Formula & System & Method & Remark & Initial-state O 1s binding-energy shift (relative to its element's mean in the defect-free film) [eV] & Initial-state O 1s binding-energy shift (relative to the same atom without the defect) [eV] \\
\hline
amorphous In-Ga-Zn oxide (In:Ga:Zn = 2:1:1) & O atom (bonded to 1 In, 1 Ga and 1 Zn; 3.60 Å from the defect) at interstitial H (charge -1; as a hydroxyl; nearest metals In at 2.4 Å, In at 2.6 Å, Zn at 2.6 Å, In at 2.6 Å and In at 3.3 Å) & DFT-r2SCAN & not checked against measurements; a learned potential made the glass; it may ionize in a larger cell; metals trap two of the electrons, and in HSE06 such forms are almost never as stable as charge +1; without the cell's charged background, about 0.2 eV higher per unit of positive charge; with the core hole its sign may differ & -0.14 & -0.16 \\
InGaZnO₄ (amorphous, low density, 5.24 g/cm³) & O atom (bonded to 2 In and 2 Zn; 3.18 Å from the defect) at interstitial H (charge +1; as a hydroxyl; nearest metals Ga at 2.3 Å, Zn at 2.6 Å, Zn at 2.8 Å, Ga at 3.3 Å and In at 3.5 Å) & DFT-r2SCAN & not checked against measurements; a learned potential made the glass; without the cell's charged background, about 0.2 eV higher per unit of positive charge; with the core hole its sign may differ & -0.01 & 0.04 \\
amorphous oxide of Ga and Zn in the atomic ratio 1:2 & O atom (bonded to 1 Ga and 3 Zn; 3.70 Å from the defect) at interstitial H (charge -1; as H on metal; nearest metals Zn at 1.6 Å, Zn at 1.8 Å, Ga at 2.8 Å, Ga at 2.9 Å and Ga at 3.1 Å) & DFT-r2SCAN & not checked against measurements; a learned potential made the glass; usually not the lowest form at this charge; without the cell's charged background, about 0.2 eV higher per unit of positive charge; with the core hole its sign may differ & -0.74 & 0.02 \\
amorphous In-Ga-Zn oxide (In:Ga:Zn = 1:3:2) & O atom (bonded to 1 In, 1 Ga and 1 Zn; 3.45 Å from the defect) at interstitial H (charge -1; as H on metal; nearest metals Ga at 1.5 Å, Zn at 2.5 Å, In at 2.5 Å, Ga at 3.0 Å and Zn at 3.4 Å) & DFT-r2SCAN & not checked against measurements; a learned potential made the glass; usually not the lowest form at this charge; without the cell's charged background, about 0.2 eV higher per unit of positive charge; with the core hole its sign may differ & 0.07 & -0.06 \\
amorphous oxide of In and Zn in the atomic ratio 1:3 & O atom (bonded to 1 In and 3 Zn; 3.83 Å from the defect) at interstitial H (charge +1; as a hydroxyl; nearest metals Zn at 2.5 Å, Zn at 2.5 Å, Zn at 2.6 Å, Zn at 2.6 Å and Zn at 2.6 Å) & DFT-r2SCAN & not checked against measurements; a learned potential made the glass; includes a lasting rearrangement of the glass; without the cell's charged background, about 0.2 eV higher per unit of positive charge; with the core hole its sign may differ & 0.05 & -0.12 \\
a-In–Ga–Zn–O with cation ratio In:Ga:Zn = 10:1:1 & O atom (bonded to 3 In; 2.85 Å from the defect) at an O vacancy holding one H (charge -1; as H on metal; the missing O was bonded to 3 In; nearest metals In at 2.1 Å, In at 2.1 Å, In at 3.1 Å, In at 3.6 Å and Ga at 3.7 Å) & DFT-r2SCAN & not checked against measurements; a learned potential made the glass; it may ionize in a larger cell; metals trap two of the electrons, and in HSE06 such forms are almost never as stable as charge +1; includes a lasting rearrangement of the glass; without the cell's charged background, about 0.2 eV higher per unit of positive charge; with the core hole its sign may differ & 0.22 & 0.22 \\
amorphous In-Ga-Zn oxide (In:Ga:Zn = 1:1:4) & O atom (bonded to 1 Ga and 2 Zn; 3.15 Å from the defect) at an O vacancy holding one H (charge -1; as H on metal; the missing O was bonded to 1 In and 3 Zn; nearest metals Ga at 1.5 Å, In at 1.8 Å, Zn at 2.5 Å, Zn at 2.6 Å and Zn at 3.3 Å) & DFT-r2SCAN & not checked against measurements; a learned potential made the glass; metals trap two of the electrons, and in HSE06 such forms are almost never as stable as charge +1; without the cell's charged background, about 0.2 eV higher per unit of positive charge; with the core hole its sign may differ & -0.27 & 0.20 \\
a-In–Ga–Zn–O with cation ratio In:Ga:Zn = 5:1:6 & O atom (bonded to 2 In and 1 Ga; 2.72 Å from the defect) at interstitial H (charge -1; as H on metal; nearest metals Zn at 1.9 Å, In at 2.0 Å, In at 2.2 Å, Zn at 3.2 Å and Ga at 3.3 Å) & DFT-r2SCAN & not checked against measurements; a learned potential made the glass; usually not the lowest form at this charge; without the cell's charged background, about 0.2 eV higher per unit of positive charge; with the core hole its sign may differ & 0.10 & -0.16 \\
amorphous In-Ga-Zn oxide (In:Ga:Zn = 2:2:1) & O atom (bonded to 3 Ga; 3.15 Å from the defect) at interstitial H (charge -1; as a hydroxyl; nearest metals Ga at 2.4 Å, Zn at 2.6 Å, Zn at 2.6 Å, In at 2.8 Å and Ga at 2.9 Å) & DFT-r2SCAN & not checked against measurements; a learned potential made the glass; it may ionize in a larger cell; metals trap two of the electrons, and in HSE06 such forms are almost never as stable as charge +1; without the cell's charged background, about 0.2 eV higher per unit of positive charge; with the core hole its sign may differ & 0.55 & 0.00 \\
a-In–Ga–Zn–O with cation ratio In:Ga:Zn = 1:1:2 & O atom (bonded to 2 In and 2 Zn; 3.88 Å from the defect) at interstitial H (charge +1; as a hydroxyl; nearest metals Zn at 2.3 Å, Ga at 2.4 Å, Ga at 2.7 Å, Zn at 2.9 Å and Zn at 3.1 Å) & DFT-r2SCAN & not checked against measurements; a learned potential made the glass; includes a lasting rearrangement of the glass; without the cell's charged background, about 0.2 eV higher per unit of positive charge; with the core hole its sign may differ & -0.24 & 0.41 \\
amorphous oxide of In and Ga in the atomic ratio 1:1 & O atom (bonded to 2 In and 1 Ga; to 3 In and 1 Ga without the defect; 2.41 Å from the defect) at an O vacancy (charge +2; the missing O was bonded to 2 In and 1 Ga; nearest metals Ga at 2.5 Å, In at 2.5 Å, In at 2.6 Å, Ga at 2.7 Å and In at 3.4 Å) & DFT-r2SCAN & not checked against measurements; a learned potential made the glass; without the cell's charged background, about 0.2 eV higher per unit of positive charge; with the core hole its sign may differ & 0.33 & -0.46 \\
amorphous In-Ga oxide (In:Ga = 1:5) & O atom (bonded to 3 Ga; 2.79 Å from the defect) at an O vacancy holding one H (charge -1; as H on metal; the missing O was bonded to 3 Ga; nearest metals Ga at 1.9 Å, Ga at 2.0 Å, Ga at 2.6 Å, Ga at 3.2 Å and Ga at 3.4 Å) & DFT-r2SCAN & not checked against measurements; a learned potential made the glass; metals trap two of the electrons, and in HSE06 such forms are almost never as stable as charge +1; without the cell's charged background, about 0.2 eV higher per unit of positive charge; with the core hole its sign may differ & 0.04 & -0.15 \\
a-In–Ga–Zn–O with cation ratio In:Ga:Zn = 2:3:1 & O atom (bonded to 1 In, 1 Ga and 1 Zn; 3.52 Å from the defect) at an O vacancy (charge 0; the missing O was bonded to 2 In, 1 Ga and 1 Zn; nearest metals Ga at 1.6 Å, In at 1.7 Å, Zn at 2.1 Å, In at 2.5 Å and In at 3.5 Å) & DFT-r2SCAN & not checked against measurements; a learned potential made the glass; with the core hole its sign may differ & 0.06 & -0.11 \\
amorphous oxide of In and Zn in the atomic ratio 1:5 & O atom (bonded to 4 Zn; 3.19 Å from the defect) at an O vacancy (charge +2; the missing O was bonded to 4 Zn; nearest metals Zn at 1.9 Å, Zn at 2.0 Å, Zn at 2.1 Å, Zn at 2.5 Å and Zn at 2.9 Å) & DFT-r2SCAN & not checked against measurements; a learned potential made the glass; without the cell's charged background, about 0.2 eV higher per unit of positive charge; with the core hole its sign may differ & -0.02 & -0.03 \\
amorphous oxide of In and Zn in the atomic ratio 2:1 & O atom (bonded to 4 In; 3.58 Å from the defect) at an O vacancy holding one H (charge +1; as H on metal; the missing O was bonded to 3 In; nearest metals In at 2.0 Å, In at 2.1 Å, In at 2.8 Å, In at 3.3 Å and In at 3.7 Å) & DFT-r2SCAN & not checked against measurements; a learned potential made the glass; without the cell's charged background, about 0.2 eV higher per unit of positive charge; with the core hole its sign may differ & 0.50 & 0.01 \\
amorphous oxide of In and Zn in the atomic ratio 1:1 & O atom (bonded to 1 In and 3 Zn; 2.78 Å from the defect) at an O vacancy holding one H (charge -1; as H on metal; the missing O was bonded to 3 In and 1 Zn; nearest metals In at 1.7 Å, In at 2.3 Å, In at 2.5 Å, In at 2.5 Å and Zn at 3.5 Å) & DFT-r2SCAN & not checked against measurements; a learned potential made the glass; it may ionize in a larger cell; metals trap two of the electrons, and in HSE06 such forms are almost never as stable as charge +1; without the cell's charged background, about 0.2 eV higher per unit of positive charge; with the core hole its sign may differ & -0.51 & -0.30 \\
a-In–Ga–Zn–O with cation ratio In:Ga:Zn = 4:2:3 & O atom (bonded to 1 In and 2 Ga; 3.93 Å from the defect) at an O vacancy holding two H (charge 0; as two H on metals; the missing O was bonded to 3 In; nearest metals In at 1.9 Å, In at 2.2 Å, In at 2.3 Å, Zn at 2.9 Å and Zn at 3.2 Å) & DFT-r2SCAN & not checked against measurements; a learned potential made the glass; with the core hole its sign may differ & -0.34 & -0.16 \\
amorphous oxide of Ga and Zn in the atomic ratio 1:5 & O atom (bonded to 2 Ga and 1 Zn; 3.23 Å from the defect) at an O vacancy holding one H (charge +1; as H on metal; the missing O was bonded to 2 Ga and 1 Zn; nearest metals Ga at 1.7 Å, Zn at 1.8 Å, Ga at 3.0 Å, Zn at 3.5 Å and Zn at 3.5 Å) & DFT-r2SCAN & not checked against measurements; a learned potential made the glass; includes a lasting rearrangement of the glass; without the cell's charged background, about 0.2 eV higher per unit of positive charge; with the core hole its sign may differ & 0.04 & 0.02 \\
amorphous oxide of In and Zn in the atomic ratio 5:1 & O atom (bonded to 1 In and 2 Zn; 3.23 Å from the defect) at an O vacancy (charge +2; the missing O was bonded to 2 In and 1 Zn; nearest metals In at 1.9 Å, Zn at 2.0 Å, In at 2.2 Å, In at 3.0 Å and In at 3.2 Å) & DFT-r2SCAN & not checked against measurements; a learned potential made the glass; the structure isn't a minimum in HSE06; without the cell's charged background, about 0.2 eV higher per unit of positive charge; with the core hole its sign may differ & -0.44 & 0.10 \\
In₂O₃ in the amorphous state & O atom (bonded to 4 In; 3.58 Å from the defect) at interstitial H (charge +1; as a hydroxyl; nearest metals In at 2.4 Å, In at 2.4 Å, In at 2.8 Å, In at 2.9 Å and In at 3.3 Å) & DFT-r2SCAN & not checked against measurements; a learned potential made the glass; without the cell's charged background, about 0.2 eV higher per unit of positive charge; with the core hole its sign may differ & 0.44 & -0.04 \\
a-In–Ga–Zn–O with cation ratio In:Ga:Zn = 4:1:1 & O atom (bonded to 3 In and 1 Zn; 3.77 Å from the defect) at interstitial H (charge -1; as a hydroxyl; nearest metals In at 2.3 Å, Zn at 2.4 Å, In at 2.5 Å, Zn at 2.5 Å and In at 2.7 Å) & DFT-r2SCAN & not checked against measurements; a learned potential made the glass; it may ionize in a larger cell; metals trap two of the electrons, and in HSE06 such forms are almost never as stable as charge +1; without the cell's charged background, about 0.2 eV higher per unit of positive charge; with the core hole its sign may differ & -0.17 & -0.03 \\
amorphous In-Ga oxide (In:Ga = 2:1) & O atom (bonded to 3 In and 1 Ga; 3.07 Å from the defect) at an O vacancy (charge 0; the missing O was bonded to 1 In and 2 Ga; nearest metals Ga at 2.0 Å, In at 2.1 Å, Ga at 2.3 Å, In at 2.4 Å and In at 3.2 Å) & DFT-r2SCAN & not checked against measurements; a learned potential made the glass; with the core hole its sign may differ & 0.56 & 0.26 \\
amorphous oxide of Ga and Zn in the atomic ratio 2:1 & O atom (bonded to 2 Ga and 1 Zn; 3.79 Å from the defect) at interstitial H (charge +1; as a hydroxyl; nearest metals Ga at 2.4 Å, Ga at 2.5 Å, Zn at 2.8 Å, Zn at 2.9 Å and Zn at 3.3 Å) & DFT-r2SCAN & not checked against measurements; a learned potential made the glass; includes a lasting rearrangement of the glass; without the cell's charged background, about 0.2 eV higher per unit of positive charge; with the core hole its sign may differ & -0.30 & 0.25 \\